| formula | symmetry | system | functional | result |
|---|---|---|---|---|
| ZnMnSSe | R3m | - | DFT-PBEsol | average DOS within approximately ±0.4 eV of the Fermi level 0.245 states/eV per atom; largest local magnetic moment (spin contribution) 4.045 Bohr magnetons |
| ReBiO4 | Cmcm | -3% uniaxial strain along [001], other dimensions held | DFT (LDA) | mean nearest-neighbour distance 1.979 Å; minimum first-shell distance around Re 1.851 Å; first-shell Re bond distance (max.) 1.996 Å |
| Ag3AsO4 | P-43n | on the lattice of Ag3PO4 | DFT-PBE | mean nearest-neighbour distance 1.953 Å |
| Ce2Al2GeSi | Imm2 | +1% uniaxial strain along [001] | DFT-PBE | length of lattice vector a 4.209 Å; lattice constant b 4.227 Å; c-axis lattice parameter 14.88 Å; calculated density 5.458 g/cc; mean nearest-neighbour distance 2.705 Å; minimum first-shell distance around Al 2.436 Å |